{"compound": "amorphous In-Ga-Zn-O (In:Ga:Zn = 2:1:1)", "system": "In atom (with a share of the trapped electrons; neighbours O at 2.08, 2.11, 2.21 and 2.27 Å; nearest metal In at 3.03 Å; 2.26 Å from the defect) at an O vacancy holding one H (charge -1; as H on metal; the missing O was bonded to 2 In and 1 Ga; nearest metals In at 1.9 Å, Ga at 2.1 Å, In at 2.3 Å, Zn at 2.7 Å and Zn at 3.2 Å)", "method": "LAK on r²SCAN geometries", "remark": "such values missed their lab check, which had only other elements; a learned potential made the glass; it may ionize in a larger cell; metals trap two of the electrons, and in HSE06 such forms are almost never as stable as charge +1", "¹¹⁵In C_Q [MHz]": 207, "electric field gradient asymmetry parameter": 0.07}
{"compound": "amorphous InGaZnO4 of low density (5.53 g/cm³)", "system": "In atom (bonded to 5 O at 2.06 to 2.18 Å), defect-free, quenched sample 8", "method": "DFT-r2SCAN", "remark": "such values missed their lab check, which had only other elements; a learned potential made the glass", "¹¹⁵In C_Q [MHz]": -193, "electric field gradient asymmetry parameter": 0.48}
{"compound": "amorphous ternary oxide containing indium and zinc in a mole ratio of 2 to 1", "system": "In atom (bonded to 6 O; 3.80 Å from the defect) at an O vacancy (charge +2; the missing O was bonded to 4 In; nearest metals In at 2.0 Å, In at 2.1 Å, In at 2.3 Å, In at 2.6 Å and In at 3.4 Å)", "method": "HSE06 on r²SCAN geometries", "remark": "such values missed their lab check, which had only other elements; a learned potential made the glass", "¹¹⁵In C_Q [MHz]": -256}
{"compound": "amorphous In-Ga-Zn-O (In:Ga:Zn = 4:1:1)", "system": "In atom (bonded to 6 O at 2.09 to 2.44 Å), defect-free, quenched sample 2", "method": "HSE06 on r²SCAN geometries", "remark": "such values missed their lab check, which had only other elements; a learned potential made the glass", "¹¹⁵In C_Q [MHz]": 224}